First-principles data

Task: estimate the r²SCAN+U result for the (210) surface of MgVO2 in P4/mmm, #123 (remark: may be polar).
Answer: surface formation energy 1.72 J m⁻²

Q: What does HSE06 give for Sr8As5Br in I-4, #82?
A: The hole Fermi surface complexity factor (HSE06) is 0.9, the hole mass mh along the lowest-mass direction with the HSE06 hybrid functional is 0.64 m₀, the largest eigenvalue of the HSE06 hole effective mass tensor is 0.97 m₀, the minimum same-k energy spacing between the topmost valence band and the next near the valence band maximum in HSE06 is 0.05 eV, the assured hole complexity factor calculated with the HSE06 hybrid functional is 0.9 and the assured hole DOS mass mdh calculated with the HSE06 hybrid functional is 0.65 m₀.

Task: estimate the r²SCAN with the gap of HSE06, with independent particles result for SrCaSn2O6 in Pmc2_1, #26.
Answer: largest principal refractive index in the long-wavelength limit 1.93 and Wemple–DiDomenico oscillator energy 9.6 eV

Q: What does HSE06 give for Hg2Si3S8 in P-4, #81?
A: The computed band gap is 3.07 eV.